DFT results

YZr2Co3 (P4/mmm) / MACE-MPA-0 (machine-learned potential) / formation energy from the elements -0.25 eV per atom
ZrTa2Fe3 (P4/mmm), FM state / LDA (VWN) / DOS near EF (about ±0.4 eV) 0.931 states/eV per atom / degree of spin polarisation around EF 33.95 % / maximum local spin moment 0.738 μ_B
Mn3FePt2Ni6 (Pmm2) / HSE06 / total magnetic moment per atom 1.65 μB/atom
EuPd (Cmcm) / PBEsol+SOC / total magnetic moment per atom 3.43 μB/atom
IrSbTe (P213), (111) biaxial strain, ε = +2% / r2SCAN / orientationally averaged effective hole mass (harmonic average) 0.287 mₑ / average in-plane normal stress (+ tensile, − compressive) 4.740 GPa
CoNi2In (P4/mmm) / LDA / total magnetic moment per atom 0.50 μB/atom
BaAl2Ga2O7 (P63/m), at 4.5 GPa / HSEsol / average volume per atom 11.6 Å^3/atom
Ba2MnIn2O6 (R-3m) / r²SCAN+rVV10 / maximum local spin moment 2.960 μ_B
MgNbRuAl (F-43m) / LDA / Poisson's ratio (Hill) 0.312 / polycrystalline longitudinal sound velocity 6.331 km/s / polycrystalline transverse sound velocity 3.308 km/s / θD from elastic constants 447.6 K
21R-SiC (R3m), +4.5% shear strain between [1-100] and [0001] / r2SCAN / orientationally averaged effective hole mass (harmonic average) 0.566 mₑ / total energy per atom referenced to zero strain 11.53 meV/atom / shearing stress 7.943 GPa [measured: unstrained SiC (phase not stated): hole mass 1 m_e]
ScRhPtSn (I-4m2) / r2SCAN (remark: doubtful: the average over energy may be far from the value at the Fermi level itself, and can even change the other way) / DOS near EF (about ±0.2 eV) 0.351 states/eV per atom
Ba2Mg4NiPt (Pm) / PBEsol / formation energy from the elements -0.31 eV per atom
In2Se (Pnnm), at 8 GPa / r2SCAN / DOS near EF (about ±0.4 eV) 0.265 states/eV per atom
CsAlS2 (C2/c) / SevenNet-l3i5 (machine-learned potential) / K0 12 GPa
K2In2S3Te (C2) / HSE06 / theoretical min. direct gap 2.796 eV / orientationally averaged effective hole mass (harmonic average) 0.838 mₑ
NaAuH2S2 (Pm) / GW (G0W0@PBE) / theoretical E_gap 2.12 eV
BaPd2Sb2 (I4/mmm) / MS2 / DOS near EF (about ±0.2 eV) 0.413 states/eV per atom
BaMoSe3 (P63/mmc), at 1 GPa / r2SCAN / theoretical E_gap 0.00 eV
Ni3Sb2 (Ibam) / PBEsol / DOS near EF (about ±0.2 eV) 0.498 states/eV per atom / Hill shear modulus 30.59 GPa / VRH Young's modulus 85.16 GPa / Poisson's ratio (Hill) 0.392 / polycrystalline longitudinal sound velocity 4.355 km/s / polycrystalline transverse sound velocity 1.838 km/s
Hf2InN (R-3m) / PET-OMat-S (machine-learned potential) (remark: without LO-TO splitting) / highest phonon wavenumber at q = 0 (without LO–TO splitting) 517 cm^-1
BiNbO4 (Cmc21), +2% uniaxial strain along [010] / LAK / orientationally averaged effective hole mass (harmonic average) 1.530 mₑ
K3MnCl5 (I4/mcm), collinear AFM, moments changing sign from one (101) plane to the next / LDA / total magnetic moment per atom 0.00 μB/atom
WCo8 (I4/mmm) / LDA / total magnetic moment per atom 0.96 μB/atom
Pb4SnSe5 (R-3m) / PET-MAD-S 1.6 (machine-learned potential) / formation energy from the elements -0.63 eV per atom